Calculated properties

crystal, space group, method, result
Sc2Zr4O8Se2S, P3m1, r2SCAN+rVV10, shear modulus 47 GPa; Young's modulus 120 GPa
V2Bi, I4/mmm, r2SCAN+rVV10, largest atomic moment 1.53 μB; magnetisation 0.00 T; size of the spin polarisation at Fermi level 0.00 %